Simulation summary

compound  case  functional  remark  log10 of the uptake rate on Ru(0001) over that on SiO2 (150 °C)
clean Ru(0001) compared with amorphous SiO2 with an OH density of 4.1 nm⁻²  initial uptake of bis(cyclopentadienyl)ruthenium after the inhibitor acetic acid (100 Pa; a full layer wherever it stays), precursor pressure at the surface 10 Pa  transition-state theory on rev-vdW-DF2//r2SCAN+rVV10 (no better than guessing on published processes)  this method missed its lab check on sticking probabilities; first steps on ideal surfaces, not a film's selectivity; one patch of a glass that a learned potential made; the slab has a lower form; this approach missed its lab check on selectivity; uptake on Ru(0001) may be too low; uptake on SiO2 may be too high  -38.0